Simulation summary

NbIrNiZn [#119]
functional: r²SCAN
density of electronic states g(E) within roughly 0.2 eV on either side of the Fermi level: 0.487 states/eV per atom
mean Fermi speed: 1.920 10⁵ m/s
unscreened plasma energy averaged over polarisation directions: 1.653 eV
Drude plasma frequency for light polarized in the basal plane: 1.784 eV
directionally averaged resistivity–mean free path product: 67.19 10⁻¹⁶ Ω m²
in-plane ρλ product: 69.47 10⁻¹⁶ Ω m²